1. Re [No. 194], palladium impurity atoms dissolved: r2SCAN (remark: this method missed its lab check on differences between solutes) equilibrium activation enthalpy of vacancy-assisted diffusion, with its most stable site as the zero of energy 5.04 eV
2. amorphous In-Ga-Zn oxide (In:Ga:Zn = 1:3:6), O atom (bonded to 2 Ga and 1 Zn; 2.97 Å from the defect) at an O vacancy (charge 0; the missing O was bonded to 1 Ga and 3 Zn; nearest metals Ga at 1.6 Å, Zn at 1.6 Å, Zn at 2.1 Å, Zn at 2.4 Å and Ga at 3.4 Å): HSE06 on r2SCAN geometries (remark: such values missed their lab check; a learned potential made the glass) oxygen-17 quadrupolar coupling C_Q 5.18 MHz
3. the aqueous cleavage of the Al-N bond of Al(OH)F(H2O)-NHAl(OH)2(H2O) (a cluster model of AlN) by HF, 3 further explicit waters, etchant at 1 mol/L, a path on which the metal first binds the new group: ωB97M-V/C-PCM//B3LYP-D4 (remark: this method missed its lab check; the metal has fewer neighbors than in many solids, so may react far more easily than its film; the metal may hold too few waters; ωB97M-V's barriers on metals are below measured ones; forms with a further bridge, which can be much lower, were left out) Δ‡G at 25 °C (greatest increase from the reactants or any preceding local minimum) 59.9 kJ/mol, base-10 logarithm of the per-bond Eyring rate in s⁻¹ at 25 °C and an etchant concentration of 1 mol L⁻¹ 2.3
4. InP, substitutional O on the P site neighboring substitutional S on the P site, charge +1, spin 1/2, about Cs symmetry, nucleus: In with 1 O at 2.31 Å and 3 P at 2.56 to 2.58 Å, 3.73 Å from the atom with the most spin: HSE06 (remark: this charge is never the stable one) local spin population from Voronoi analysis 0.060 electrons, s-projected spin magnetization within the atom's PAW sphere 0.017 electrons, spin-up minus spin-down p occupation in the atom's PAW sphere 0.040 electrons, d-orbital spin population in the atom's PAW sphere -0.001 electrons
5. wurtzite GaN [P63mc], Sr on Ga's site, charge +1, spin 1, about Cs symmetry, nucleus: Ga with 4 N at 1.91 to 1.99 Å, 1.99 Å from the atom with the most spin, mean of 2 alike: PBEsol on HSE06 geometries e²qQ/h for ⁶⁹Ga 18.3 MHz, local spin population from Voronoi analysis -0.001 electrons
6. reaction Hf(N(CH3)2)Cp(NH)* + H* → HfCp(NH)* + HN(CH3)2* on Hf/N-terminated HfN(100): harmonic transition-state theory on rev-vdW-DF2 (remark: this method missed its lab check on barriers) log10 of the site-normalized backward rate constant in s⁻¹ at unit coverages, 300 °C 8.1
7. wurtzite BeO [P63mc], interstitial C, with the pure elements as reservoirs: HSE06 (remark: a lower state may be missing; not checked against measurements) ΔE_f(q = +4) with the Fermi energy at the VBM -2.03 eV, ΔE_f(q = +2) with the Fermi energy at the VBM 1.74 eV, ΔE_f(q = +1) with the Fermi energy at the VBM 5.14 eV, ΔE_f(q = -1) with the Fermi energy at the VBM 14.71 eV, ΔE_f(q = -2) with the Fermi energy at the VBM 21.20 eV
8. dangling bond on a Si atom bonded to three Si, with added SH, near the interface of Al2O3 on Si(001), 0.9 Å deep in Si, interface 1, top Al2O3/Si(001) interface: r2SCAN (remark: one site in one model; the site was built around H, so may be tight; a lower structure may be missing; the passivant also bonds to other atoms; not checked against measurements) energy released on binding a free SH radical (positive if bound), charge 0 throughout 1.77 eV, E_b (positive = bound) vs. free SH radical, E_F = E_VBM of Si 1.77 eV, ΔE_b (positive if bound) vs. free •SH, E_F = (E_VBM + E_CBM)/2 of Si 1.77 eV, binding energy of SH relative to the free radical (positive = bound), Fermi energy at the Si conduction band edge 1.39 eV
9. a-InGaZnO (In:Ga:Zn = 5:1:6), In atom (with a share of the trapped electrons; neighbours O at 2.13, 2.27, 2.27, 2.28 and 2.37 Å; nearest metal Zn at 2.94 Å; 2.2 Å from the defect) at an O vacancy (charge 0; the missing O was bonded to 3 In; nearest metals In at 1.5 Å, In at 2.2 Å, In at 2.6 Å, In at 3.5 Å and Zn at 3.5 Å): HSE06 ΔSCF on r2SCAN geometries (remark: not checked against measurements; a learned potential made the glass; includes a lasting rearrangement of the glass) In 3d core-level shift (CLS) from the mean In binding energy in the pristine film -0.15 eV
10. amorphous HfO2 on single-layer MoS2, O atom (bonded to 1 H at 0.97 Å and 2 Hf at 2.10 to 2.19 Å; bonded to the added H; 1.0 Å into the amorphous HfO2 from the interface) at Cl on S's site with added H (charge +2; 0.6 Å into the monolayer MoS2 from the interface) in a stack: HSE06 on HSE06+D3(BJ) geometries (remark: one small model of the interface) IAO partial charge on O in the ground state -0.78 e
11. layered hexagonal ZnO with Ge donors on 4.17% of the cation sublattice and compensating metal-site vacancies on 4.17% of it, flat layers imposed, cell and ions relaxed to zero stress, single Zn44Ge2O48 SQS cell: HSE06 on r2SCAN+rVV10 geometries (remark: not checked against measurements) total energy relative to the wurtzite structure 102.7 meV per formula unit
12. cubic SrTiO3 (Pm-3m) with Sb/(Sb+Ti) = 12.5% (2.1×10²¹ cm⁻³), periodic array of neutral dopants, at the undoped r2SCAN lattice, site symmetry m-3m: r2SCAN (remark: not checked against measurements; forms that distort the whole host were lower) mean bond distance between the antimony atom and its first neighbours 1.948 Å, Sb off-centering distance 0.00 Å, average first-nearest-neighbor (1NN) distance at the host site prior to substitution 1.953 Å
13. a-InGaZnO (In:Ga:Zn = 4:1:1), In atom (bonded to 5 O; 3.31 Å from the defect) at an O vacancy with one H 2.6 Å away (charge -1; as H on metal; the missing O was bonded to 3 In and 1 Zn; the metals nearest to the vacant site are Ga at 1.7 Å, In at 1.7 Å, In at 2.5 Å, In at 2.9 Å and Zn at 3.2 Å): HSE06 on r2SCAN geometries (remark: such values missed their lab check, which had only other elements; a learned potential made the glass; metals trap two of the electrons, and in HSE06 such forms are almost never as stable as charge +1; the sign means little, as η is near 1) quadrupole coupling constant C_Q of ¹¹⁵In 69 MHz
14. reactant complex (RC) of the protolysis BBr3(g) + CH3C(O)OH(g) → BBr2OC(CH3)(O)(g) + HBr(g), spin-zero state: ωB97X-D3(BJ) H-Br bond distance (bond that forms during the reaction) 2.19 Å, Mayer bond order of the new H–Br bond made by the reaction 0.16
15. reaction CH3OH* → CH3* + OH* on Rh(111) precovered with 1.3 hfac per nm², 1.57 nm² cell, hfac: hexafluoroacetylacetonate: harmonic transition-state theory on RPBE//rev-vdW-DF2 (remark: the barrier may be too high, as the path starts above the reactants' lowest state) log₁₀ of the forward rate constant k_f (s⁻¹) at 200 °C -8.7, log₁₀ of the forward rate constant k_f (s⁻¹) at 300 °C -4.8, log₁₀ of the forward rate constant k_f (s⁻¹) at 400 °C -2.0, log10 of the site-normalized backward rate constant in s⁻¹ at unit coverages, 300 °C -2.9, common logarithm of the reaction probability per surface collision from the gas phase at 300 °C, layer blocking not included -19.3
16. a-InGaZnO (In:Ga:Zn = 10:1:1), In atom (bonded to 6 O; to 5 O without the defect; 2.99 Å from the defect) at interstitial H (charge +1; as a hydroxyl; nearest metals Zn at 2.5 Å, In at 2.8 Å, In at 2.9 Å, In at 3.0 Å and In at 3.0 Å): HSE06 on r2SCAN geometries (remark: such values missed their lab check, which had only other elements; a learned potential made the glass; the structure isn't a minimum in HSE06; includes a lasting rearrangement of the glass; the sign means little, as η is near 1) quadrupole coupling constant C_Q of ¹¹⁵In -215 MHz
17. the product complex of the gas-phase protolysis Ir(acac)(CO)2 + CH3SH → Ir(CH3S)(CO)2 + Hacac, singlet; Hacac: acetylacetone (enol), acac: acetylacetonate: ωB97M-V//ωB97X-D3(BJ) (remark: not checked against measurements) enthalpy at 298 K with respect to the infinitely separated reactants -6.5 kJ/mol
18. the reaction AlH2I* → AlHI* + H* on Al-terminated D023-ZrAl3(110): RPBE//rev-vdW-DF2 forward activation barrier from the adsorbed reactant 0.35 eV, apparent activation energy relative to the gas-phase reactant -1.42 eV
19. C diffusion along the Σ17 (530)[001] symmetric tilt grain boundary in bcc Mo: RPBE (remark: the same calculation in r2SCAN missed its lab check) barrier to interstitial diffusion of C along [001] 1.72 eV, barrier to interstitial diffusion of C along [3-50] 1.72 eV
20. gas-phase reaction Hf(vinyl)(OMe)3 → Hf(OMe)3 + vinyl: a collision-limit estimate on ωB97M-V//PBE0-D3(BJ) (remark: not checked against measurements) common logarithm of an upper bound on the high-pressure-limit rate constant in s⁻¹ at 200 °C -20.2, common logarithm of an upper bound on the high-pressure-limit rate constant in s⁻¹ at 300 °C -13.3, common logarithm of an upper bound on the high-pressure-limit rate constant in s⁻¹ at 400 °C -8.4
21. amorphous SiO2 with 1.4 free OH per nm², etch step (*O)3Si(OH) + HF(g) → (*O)2SiF(OH) + *OH (HF breaking the Si-O back bond, with a neighbouring group of the surface as the proton's relay), at the Si that starts bonded to O at 1.62, O at 1.63, O at 1.65 and O at 1.66 Å, whose 1.63 Å bond breaks, 1.45 nm² cell: rev-vdW-DF2//r2SCAN+rVV10 (remark: not checked against measurements; one patch of a glass that a learned potential made; one site of one small amorphous model; the surface is metastable, as it has a lower form) reaction energy at the most favourable site found (product relative to separated reactants) -1.77 eV
22. amorphous In-Ga-Zn oxide (In:Ga:Zn = 2:1:3), Zn atom (bonded to 4 O; 2.90 Å from the defect) at interstitial H (charge +1; as a hydroxyl; nearest metals Zn at 2.4 Å, In at 2.7 Å, In at 2.7 Å, Zn at 2.9 Å and Zn at 3.0 Å): r2SCAN (remark: such values missed their lab check; a learned potential made the glass; the sign means little, as η is near 1) ⁶⁷Zn C_Q 32.1 MHz, EFG asymmetry parameter η 0.91
23. an SnS-type monolayer of Sn2SSe (Sn and S above, Sn and Se below), uniform polarization reversal at fixed lattice: HSE06 on r2SCAN+rVV10 geometries (remark: not checked against measurements; not at this method's own saddle) energy barrier for polarization reversal 111.83 meV per 4-atom cell
24. SrF2 [No. 225], fluorite lattice, pulled along [110], free to deform laterally and in shear: r2SCAN (remark: past the first instability in r2SCAN) σ_true (tension, ε = 15%) 9.93 GPa, σ_true (tension, ε = 17.5%) 10.7 GPa, σ_true (tension, ε = 20%) 11.2 GPa, σ_true (tension, ε = 22.5%) 11.5 GPa, σ_true (tension, ε = 25%) 11.6 GPa, σ_true (tension, ε = 27.5%) 11.6 GPa